DFT results

Task: estimate the RPBE on rescaled r2SCAN geometries result for interstitial H paired with Ag substituting for Cu in copper [Fm-3m, #225] (3.12 Å pair in a 108-site cell, 3 host atoms common to both first shells, H–Cu coordination number 6) (remark: not checked against measurements).
Answer: binding energy of the complex (positive if association is favoured) 0.012 eV